Calculated properties

Q: What does DD-PBE0 on HSE06 geometries give for Pt on Si's site next to S on Si's site in diamond cubic Si (Fd-3m) (charge 0, spin 1, about C3v symmetry, nucleus: Si with 4 Si at 2.35 to 2.36 Å, 5.81 Å from the atom with the most spin, mean of 3 alike) (remark: the ground state is unsure; sensitive to the k-mesh)?
A: The spin density integrated over the atom's Voronoi cell is 0.009 electrons.

Task: estimate the B3LYP-D4/C-PCM result for the fourth intermediate in the aqueous cleavage of the Ge-O bond of GeF3-OSi(OH)3 (a cluster model of a silicate of Ge) by HF with H3O⁺ (3 further explicit waters, etchant at 1 mol/L, its parts already together, associative path; at this point: adduct).
Answer: Ge–O(leaving group) distance 2.038 Å

Task: estimate the LAK ΔSCF on r2SCAN geometries result for an In atom (with a share of the trapped electrons; neighbours O at 2.09, 2.15, 2.29 and 2.33 Å; nearest metal In at 2.67 Å; 3.69 Å from the defect) at interstitial H (charge -1; as a hydroxyl; nearest metals Ga at 2.4 Å, Zn at 2.4 Å, In at 2.5 Å, In at 2.8 Å and Ga at 3.3 Å) in a-InGaZnO4 obtained at a quenching rate of 3 K ps⁻¹ (remark: not checked against measurements; a learned potential made the glass; it may ionize in a larger cell; metals trap two of the electrons, and in HSE06 such forms are almost never as stable as charge +1; includes a lasting rearrangement of the glass; without the cell's charged background, about 0.2 eV higher per unit of positive charge).
Answer: In 3d XPS binding energy shift vs. the mean over In atoms in the defect-free film -0.60 eV

Task: estimate the transition-state theory with Eckart tunneling on PW6B95-D3(BJ)//ωB97X-D3(BJ) result for the gas-phase protolysis Rh(hfac)(CO)2 + (CH3)2NNH2 → Rh(CH3N(CH3)NH)(CO)2 + Hhfac (Hhfac: hexafluoroacetylacetone (enol), hfac: hexafluoroacetylacetonate) (remark: the same calculation in ωB97M-V missed its lab check on rates; a lower saddle may exist; one step's saddle wasn't found in DFT).
Answer: log10 rate constant (cm3 molecule-1 s-1, 100 °C, high-P limit) -21.9, log10 rate constant (cm3 molecule-1 s-1, 200 °C, high-P limit) -20.6, log10 rate constant (cm3 molecule-1 s-1, 300 °C, high-P limit) -19.8 and log10 rate constant (cm3 molecule-1 s-1, 400 °C, high-P limit) -19.1